First-principles data

## Hf3RuZn2(110) slab (space group P4/mmm), 9.1 Å thick
GGA-PBEsol results
electronic density of states near the Fermi level (within about 0.2 eV): 0.734 states/eV per atom

## GdCu (space group Pm-3m)
HSE results
calculated energy band gap: 0.00 eV

## LaRu2GeP (space group I4mm)
r²SCAN results
electronic density of states near the Fermi level (within about 0.4 eV): 0.394 states/eV per atom

## NiWP2(10-10) slab (space group P63/mmc), 14.4 Å thick
LDA results
work function: 5.11 eV

## Mo6CoPt (space group P4/mmm), neutral point defect Mo_Co, 32-atom supercell, referenced to the pure elements
r²SCAN results
E_f: 0.42 eV

## CaSc2MoO6 (space group R3), neutral Ca-on-Sc antisite (site 1 of 2), 40-atom cell
r²SCAN results
average outward breathing displacement of the defect's nearest neighbours: 0.161 Å
largest displacement magnitude among host-lattice atoms: 0.248 Å

## MgHf4In5(101) slab (space group P4/mmm), 12.2 Å thick
r²SCAN+D3(BJ) results
electronic density of states near the Fermi level (within about 0.2 eV): 0.677 states/eV per atom

## Ti3Ru(010) slab (space group Immm), 6.7 Å thick
rMS-RPBEl results
electronic density of states near the Fermi level (within about 0.2 eV): 1.347 states/eV per atom

## Ba2Al(10-10) slab (space group P-62m), 22.7 Å thick
HSE03 results
remark: doubtful: it includes the strain energy of another functional's geometry
specific surface energy: 0.35 J/m2

## B1 indium phosphide
r²SCAN results
remark: doubtful
electronic density of states near the Fermi level (within about 0.4 eV): 0.378 states/eV per atom

## MgAu2F8 (space group C2/m), point defect Cl_F (site 1 of 3), 1 out of 24
vdW-DF results
remark: doubtful: it includes the strain energy of another functional's geometry
substitutional energy: 1.68 eV

## Ba3SnCl2 (space group Immm), (100) surface, 9.5 Å film
LDA results
work function: 1.85 eV